DFT results

Formula, Symmetry, System, Theory, Maximum power factor divided by relaxation time at 300 K [×10¹⁰ W/(m K² s)], Maximum power factor divided by relaxation time at 600 K [×10¹⁰ W/(m K² s)], Maximum power factor divided by relaxation time at 900 K [×10¹⁰ W/(m K² s)]
InSbSe, "Cm, no. 8", conduction electrons, r2SCAN with spin–orbit coupling, 10, 31, 51
FPtS₄, "P1̄, no. 2", hole-type charge carriers, r2SCAN with spin–orbit coupling, 9.1, 18, 24